Task: estimate the r2SCAN+rVV10 result for RuOBr₂ (space group Immm).
Answer: valence-band density-of-states effective mass 1.8 m_0, effective valence band density of states (300 K) 5.8e+19 cm^-3 and energy separation to the next valence band of the same spin 0.04 eV

Q: What does r2SCAN+U give for BaNi(PO4)2 (space group P-3)?
A: The magnetization M is 0.0 μ_B/atom.

Q: What does r2SCAN+rVV10 give for CuSeO₄·5H₂O (space group P-1)?
A: The electron DOS mass mde is 13 m_0, the effective density of states in the conduction band at 300 K is 1.2e+21 cm^-3, the gap to the next-higher conduction band in the same spin channel is 0.00 eV, the energy of the opposite-spin conduction band minimum above the CBM is 1.74 eV, the valence-band density-of-states effective mass is 15 m_0 and the effective valence band density of states (300 K) is 1.4e+21 cm^-3.

Q: What does r2SCAN give for PdAg₆ (space group R-3m) (remark: elastically unstable)?
A: The stiffness coefficient c11 is 177 GPa, the stiffness coefficient c12 is 89.3 GPa, the stiffness coefficient c13 is 67.0 GPa, the stiffness coefficient c33 is 198 GPa, the stiffness coefficient c44 is 20.0 GPa and the stiffness coefficient c14 is 32.2 GPa.